DFT results

ScGa$_{3}$Al$_{4}$N$_{8}$ (Pm) by PET-MAD-S 1.6 (machine-learned potential) → V/N 11.3 Å^3/atom
Al3Cu (Pm-3m) by DFT-PBE (remark: doubtful) → electronic density of states near the Fermi level (within about 0.2 eV) 0.357 states/eV per atom, mean magnitude of the group velocity on the Fermi surface 12.26 10⁵ m/s
Fe9Co5Ni2 (P4/mmm), -2.4% uniaxial strain along [100] by PET-OMat-S (machine-learned potential) → E$_{strain}$ 1.724 meV atom⁻¹, uniaxial stress (+ tensile, − compressive) -2.026 GPa
PbCl2, sheet by DFT-PBEsol → average in-plane Young's modulus of the sheet 15.50 N/m